{"compound": "rearranged fluorinated wurtzite-type ZnO(10-10) with surface F, after 2-for-1 replacement of oxygen by fluorine (0.7 O replaced per nm²)", "system": "1.34 nm² slab cell", "method": "r2SCAN+rVV10", "remark": "a rebuilt layer, which a real surface needn't reach; from a provisional projection", "average ICOHP(F–Zn) (added F bound to 3 Zn, one or more of which sit over 0.6 Å above it) [eV]": -1.12, "F–Zn bond order ⟨ICOBI⟩ for added F with 3-fold Zn coordination and at least one bonded Zn more than 0.6 Å above it": 0.11}